Simulation summary

r2SCAN molecular dynamics run on GaN(0001), with H on three in four of the top Ga atoms, recoil ejection of H from the surface, outward normal impulse on an outermost hydrogen atom bound to 1 surface gallium atom, recoil energy 3.63 eV, one trajectory in a 1.05 nm² simulation cell at 0 K finished: H kinetic energy perpendicular to the surface at 2.15 fs = 2.61 eV, H kinetic energy perpendicular to the surface at 4.93 fs = 1.28 eV, H kinetic energy perpendicular to the surface at 9.04 fs = 0.58 eV, H kinetic energy perpendicular to the surface at 13.83 fs = 0.33 eV
r2SCAN molecular dynamics run on silicon (100) (clean p(2×2) asymmetric-dimer starting surface, HBr uptake 5.1 nm⁻²), recoil ejection of H from the surface, 1.18 nm² slab at 0 K, H launched at 3.932 eV along the outward normal from 1.07 Å below the top atom, 1 bond to substrate Si, single run finished: H kinetic energy perpendicular to the surface at 2.04 fs = 3.05 eV, H kinetic energy perpendicular to the surface at 4.53 fs = 1.58 eV, H kinetic energy perpendicular to the surface at 8.01 fs = 0.59 eV, H kinetic energy perpendicular to the surface at 14.46 fs = 0.15 eV, H kinetic energy perpendicular to the surface at 54.9 fs = 0.01 eV, H kinetic energy perpendicular to the surface at 72.96 fs = 0.08 eV